Q: What does optB88-vdW give for RuTeSe in P2/m (on the lattice of FeTeSe)?
A: The calculated energy band gap is 0.00 eV.

Task: estimate the r²SCAN+rVV10 result for Fe5Ni6Ga in C2/m.
Answer: calculated energy band gap 0.00 eV

Task: estimate the PBEsol result for PdCuAuIn in Pmmm.
Answer: calculated energy band gap 0.00 eV

Q: What does HSE06 give for Fe5Co6In in Immm (+1.6% biaxial strain in the (001) plane)?
A: The calculated energy band gap is 0.00 eV.